r²SCAN run on Mg2CdP2 [I-42d, No. 122] finished: crystallographic density Dx = 3.28 g/cc, formation energy ΔEcp relative to the most competing phases = 85 meV atom⁻¹, atomization energy per atom = 2.77 eV/atom
r²SCAN run on La8Mg3AgSi8 [P4/m, No. 83] finished: crystallographic density Dx = 4.97 g/cc, formation energy ΔEcp relative to the most competing phases = 23 meV atom⁻¹, atomization energy per atom = 4.53 eV/atom, Fermi-level density of states = 0.36 per eV per atom
r²SCAN run on AlB2-type MnB2 finished: crystallographic density Dx = 5.37 g/cc, formation energy ΔEcp relative to the most competing phases = -1 meV atom⁻¹, atomization energy per atom = 5.52 eV/atom, Fermi-level density of states = 0.08 per eV per atom [measured: density = 5.3 g/cm³ (hexagonal, 298 K)]
r²SCAN run on Sr3LaH9 [Pm-3m, No. 221] finished: crystallographic density Dx = 3.47 g/cc, formation energy ΔEcp relative to the most competing phases = 77 meV atom⁻¹, atomization energy per atom = 2.93 eV/atom
r²SCAN run on Y5GaS4 [I4/m, No. 87] finished: crystallographic density Dx = 4.82 g/cc, formation energy ΔEcp relative to the most competing phases = -2 meV atom⁻¹, atomization energy per atom = 5.52 eV/atom, Fermi-level density of states = 0.29 per eV per atom
r²SCAN run on RbTaTeO6 [Imma, No. 74] finished: crystallographic density Dx = 5.99 g/cc, formation energy ΔEcp relative to the most competing phases = -80 meV atom⁻¹, atomization energy per atom = 5.26 eV/atom
r2SCAN+rVV10 run on Mg4Zn2As2Te3 [I-4m2, No. 119] finished: crystallographic density Dx = 4.18 g/cc, formation energy ΔEcp relative to the most competing phases = 62 meV atom⁻¹, atomization energy per atom = 2.90 eV/atom
r²SCAN run on CuNbO3 [R3c, No. 161] finished: crystallographic density Dx = 6.12 g/cc, formation energy ΔEcp relative to the most competing phases = 79 meV atom⁻¹, atomization energy per atom = 5.87 eV/atom
r²SCAN run on CaCu3Ti2Ta2O12 [Pn-3] finished: crystallographic density Dx = 6.88 g/cc, formation energy ΔEcp relative to the most competing phases = 70 meV atom⁻¹, atomization energy per atom = 6.22 eV/atom, Fermi-level density of states = 0.37 per eV per atom
r²SCAN run on RuB2 [R-3m, No. 166] finished: crystallographic density Dx = 7.65 g/cc, formation energy ΔEcp relative to the most competing phases = 37 meV atom⁻¹, atomization energy per atom = 6.50 eV/atom, Fermi-level density of states = 0.42 per eV per atom [measured: RuB2 (Pmmn): density = 7.567 g/cm³ (X-ray)]
r²SCAN run on Nb5Au2Zn [Pmm2] finished: crystallographic density Dx = 11.09 g/cc, formation energy ΔEcp relative to the most competing phases = 92 meV atom⁻¹, atomization energy per atom = 5.11 eV/atom, Fermi-level density of states = 0.76 per eV per atom
r²SCAN run on LaCu4Ag [F-43m, No. 216] finished: crystallographic density Dx = 8.71 g/cc, formation energy ΔEcp relative to the most competing phases = 9 meV atom⁻¹, atomization energy per atom = 3.88 eV/atom, Fermi-level density of states = 0.42 per eV per atom